Calculated properties

ordered Sn0.75Ge0.25Se (space group Pm, monoclinic) (+0.5% biaxial strain in the (001) plane) was studied in r2SCAN+rVV10, where its mean electron mass equals 0.29 m_e.
ordered Ba0.5Sr0.5Hf0.5Ti0.5O3 (space group Pmmm, orthorhombic) (+2% biaxial strain in the (100) plane) was studied in PBEsol, where its mean electron mass equals 0.63 m_e.